According to DFT (PBEsol), Na2AuBr (Fm-3m) has a mean electron effective mass of 0.23 m_e.
According to MS-PBEl, ScKF4 (P4/mmm, no. 123) (remark: doubtful) has a mean electron effective mass of 3.50 m_e.
According to r2SCAN meta-GGA, CdGeTeO6 (P312, no. 149) has a mean electron effective mass of 0.29 m_e.
According to DFT (PBEsol), In3Ga2AlP6 (P3m1, no. 156) has a mean electron effective mass of 0.18 m_e.
According to vdW-DF2, La2ZnO4 (I4/mmm, no. 139) has a mean electron effective mass of 0.29 m_e.
At the DFT (PBEsol) level, Li2HfBr2I4 (C2/m, no. 12) (remark: doubtful) shows a mean electron effective mass of 1.02 m_e.
At the r2SCAN meta-GGA level, Cd6ZnSe3Te4 (R3m, no. 160) shows a mean electron effective mass of 0.09 m_e.
According to mBEEF, CsMgSb (P4/nmm, no. 129) has a mean electron effective mass of 0.30 m_e.
According to rev-vdW-DF2, Ti2Pt2GeC (R3m, no. 160) has a mean electron effective mass of 0.36 m_e.
According to DFT (PBEsol), BaMgAg2V2O8 (P-3, no. 147) has a mean electron effective mass of 0.86 m_e.
At the PBEsol+D3 level, CsRbS (P42/mmc, no. 131) shows a mean electron effective mass of 0.35 m_e.
According to HSE06 hybrid DFT, Ba4Po3Te (Pm-3m, no. 221) has a mean electron effective mass of 0.36 m_e.
According to r2SCAN meta-GGA, In4GaP3As2 (Imm2) has a mean electron effective mass of 0.05 m_e.
According to MGGAC, BaSbO3 (R-3, no. 148) has a mean electron effective mass of 0.31 m_e.
According to DFT (PBEsol), LiCaAs (P4/nmm) has a mean electron effective mass of 0.20 m_e.
At the WC level, Sr2Lu2Cu2Se3S3 (Cm, no. 8) shows a mean electron effective mass of 0.56 m_e.
According to HLE17, B4P2AsSb (P-4m2) has a mean electron effective mass of 0.35 m_e.
According to r2SCAN meta-GGA, Ca2HfSnO6 (C2/m) has a mean electron effective mass of 0.55 m_e.
According to HSE06 hybrid DFT, Al4AsBi3 (Pmm2, no. 25) has a mean electron effective mass of 0.04 m_e.
At the DFT (PBEsol) level, Ca2ScO3Cl (P4/nmm) shows a mean electron effective mass of 0.58 m_e.
According to rVV10, Bi8Te3S9 (Pm, no. 6) has a mean electron effective mass of 0.27 m_e.
At the MS1 level, Sn2Ge2SSe3 (Pm, no. 6) shows a mean electron effective mass of 0.35 m_e.
According to r2SCAN meta-GGA, Ag2CdZrTe4 (I-42m, no. 121) (remark: doubtful) has a mean electron effective mass of 0.50 m_e.
According to DFT (PBEsol), YAgS2 (P3m1, no. 156) has a mean electron effective mass of 0.84 m_e.